Simulation summary

Calculations on HfSbS in C2/m with DFT (r2SCAN) yield an Im ε_inter at ħω = 3 eV of 8.9 and an Im ε_inter at ħω = 5 eV of 7.9.

With DFT (r2SCAN), we obtain for Li1 O5 P1 Zr1 in #15 a VB1–VB2 splitting of 0.09 eV.

Calculations on Fr2NaAlAs2 in Ibam with r²SCAN+rVV10 yield an aluminum electric field gradient (Vzz) of 0.131 ×10²¹ V/m², an aluminum electric field gradient (EFG) asymmetry parameter of 0.30, an abs(CQ) for Al of 0.465 MHz, an Al NQR frequency ν_NQR (highest line) of 0.137 MHz, an arsenic electric field gradient (Vzz) of -6.68 ×10²¹ V/m² and an arsenic electric field gradient (EFG) asymmetry parameter of 0.26.

Calculations on KPrO2 in R-3m with r²SCAN shifted to the HSE06 gap yield a n∞ of 1.85, an ε_inf of 3.41, a refractive index at a wavelength of 589 nm of 1.88, a birefringence in the long-wavelength limit of 0.095, a Δn at 589 nm of 0.103 and a Vd of 35.

Calculations on BaB4O7 in Pnma with DFT (r2SCAN) yield a shear modulus of elasticity of 127 GPa, a Young's modulus of elasticity of 307 GPa, a transverse contraction ratio of 0.21, a crystallographic density Dx of 4.55 g cm⁻³, a hydrostatic bulk modulus of 174 GPa and a universal anisotropic index of 0.07. Measurements on BaB4O7 (monoclinic, P21/c) find a density of 3.57 g/cm³ (single crystal).

Calculations on Al1 F6 Ni1 Tl1 in #149 with r²SCAN+U yield a formation energy of -2.9 eV/atom.

With r²SCAN + spin-orbit coupling, we obtain for O6 Sb1 Ti1 Tl1 in #149 a valence-band spin-splitting energy of 0.00 meV and a CB spin splitting of 0.00 meV.

Calculations on La1 Sc4 Zn5 in #123 with DFT (r2SCAN) yield a closest Sc–Zn contact distance of 2.85 Å and a closest La–Zn contact distance of 3.26 Å.

With r²SCAN+U, we obtain for F6 Mn1 Ni1 in #148 a Ni local moment of 1.74 Bohr magnetons, a Mn local moment of 2.56 Bohr magnetons and a F local moment of 0.04 Bohr magnetons.

With DFT (r2SCAN), we obtain for Fe1 Pt1 W2 in #139 a formation energy of 0.0 eV/atom.

Calculations on C1 Cr1 Ga1 Mn1 in #186 with DFT (r2SCAN) yield a plasma frequency ωp of 1.11 eV, an rms Fermi velocity ⟨v_F²⟩^(1/2) of 1.53 ×10⁵ m/s, a product of resistivity and mean free path of 70.2 ×10⁻¹⁶ Ω m², a plasma frequency along the direction where it is lowest of 0.83 eV, a Drude plasma energy (maximum over directions) of 1.22 eV and a figure of merit ρλ along the optimal transport axis of 58.3 ×10⁻¹⁶ Ω m².

Calculations on Co1 Li4 Mn3 O8 in #12 with r²SCAN+U yield an E_hull of 40 meV atom⁻¹ and a crystallographic density Dx of 4.38 g cm⁻³.